At the r2SCAN+rVV10 level, C7H13N3O3 (P2_1, #4) shows a hole mass along the b-axis of 11 m0.
At the r2SCAN level, VSbO4 (vanadium antimonate) (P2_1/c, #14) shows an effective mass of holes in the c direction of 2.6 m0 and a hole mass along the b-axis of 2.8 m0.
At the r2SCAN level, K4RhO4 (C2/m, #12) shows an a-axis hole mass mh,a of 15 m0 and a hole mass along the b-axis of 23 m0.
According to r2SCAN, Na4Tl3AgO8 (C2/m) has a hole mass along the b-axis of 0.86 m0 and an effective mass of holes at 26° to the ab-plane normal of 11 m0.
At the r2SCAN level, Rb2UO2F4 (C2/m, #12) shows a hole effective mass mh* at 10° from the (100) normal of 11 m0 and a hole mass along the b-axis of 33 m0.
At the r2SCAN+U+rVV10 level, Rb2CdCrCl6 (I4/mmm) shows an ab-plane hole mass of 1.6 m0 and an effective mass of holes in the c direction of 0.82 m0.
At the r2SCAN+U level, TlV4O8 (Cm, #8) shows a hole mass along the b-axis of 3.9 m0, an effective mass of holes at 6° to the ab-plane normal of 8.1 m0 and a mh* (6° from a) of 47 m0.
At the r2SCAN+rVV10 level, (C6H8N4)Cl2 (C2/m, #12) shows a hole effective mass along a direction 28° from [101] of 2.9 m0, a hole mass along the b-axis of 6.9 m0 and a hole effective mass along a direction 9° from [10−1] of 42 m0.
According to r2SCAN, hashemite (barium chromate) has a hole mass along the b-axis of 2.4 m0, an effective mass of holes in the c direction of 7.2 m0 and an a-axis hole mass mh,a of 25 m0.
At the r2SCAN+rVV10 level, Cs2ZnZrS4 (Fddd, #70) shows an a-axis hole mass mh,a of 1.2 m0, a hole mass along the b-axis of 2.4 m0 and an effective mass of holes in the c direction of 31 m0.
At the r2SCAN level, CdAsP (I2_12_12_1, #24) shows an a-axis hole mass mh,a of 0.38 m0, an effective mass of holes in the c direction of 0.73 m0 and a hole mass along the b-axis of 0.81 m0.
At the r2SCAN level, CsCdPdF5 (Imma, #74) shows an a-axis hole mass mh,a of 0.51 m0, an effective mass of holes in the c direction of 13 m0 and a hole mass along the b-axis of 19 m0.
According to r2SCAN, PbYAgS3 (C2/m, #12) has a hole mass along the b-axis of 0.39 m0, an effective mass of holes in the c direction of 0.81 m0 and a hole effective mass along a* of 42 m0.
At the r2SCAN level, Pb2MgO5 (Cmcm, #63) shows an effective mass of holes in the c direction of 0.75 m0, an a-axis hole mass mh,a of 2.0 m0 and a hole mass along the b-axis of 11 m0.
According to r2SCAN+U, CoBO3 (R-3c, #167) has an ab-plane hole mass of 3.0 m0 and an effective mass of holes in the c direction of 1.1 m0.
According to r2SCAN+rVV10, C9H9NO2 (P-1, #2) has an effective mass of holes at 20° to the b-axis of 14 m0, an effective mass of holes at 16° to the c-axis of 17 m0 and a hole effective mass mh* at 18° from the (100) normal of 34 m0.
According to r2SCAN, UO2Br2 (uranyl bromide) (Pnma, #62) has a hole mass along the b-axis of 0.60 m0, an a-axis hole mass mh,a of 3.4 m0 and an effective mass of holes in the c direction of 3.5 m0.
According to r2SCAN, NaNpO4 (Cmmm) has an a-axis hole mass mh,a of 2.5 m0, an effective mass of holes in the c direction of 3.7 m0 and a hole mass along the b-axis of 31 m0.
According to r2SCAN+rVV10, C14H6F8Si (C2/c, #15) has a hole effective mass mh* at 6° from the (100) normal of 1.6 m0 and an effective mass of holes at 6° to the c-axis of 14 m0.
At the r2SCAN+rVV10 level, C17H18O5 (C2, #5) shows an effective mass of holes at 3° to the c-axis of 44 m0.
According to r2SCAN, AgBiS2 (silver bismuth sulfide) (C2/c, #15) has a hole effective mass along a direction 14° from [101] of 0.33 m0, a hole mass along the b-axis of 1.0 m0 and a hole effective mass along a direction 17° from [10−1] of 1.2 m0.
According to r2SCAN+rVV10, Cs2HgSBr6 (I4/mmm, #139) has an ab-plane hole mass of 2.3 m0 and an effective mass of holes in the c direction of 0.59 m0.
At the r2SCAN level, BaCu(SeO3)2 (P2_1/c, #14) shows a hole mass along the b-axis of 5.2 m0, an effective mass of holes at 14° to the ab-plane normal of 8.3 m0 and a mh* (14° from a) of 21 m0.
According to r2SCAN+rVV10, Cs3Mg2SnCl9 (P-3m1, #164) has an ab-plane hole mass of 1.4 m0 and an effective mass of holes in the c direction of 30 m0.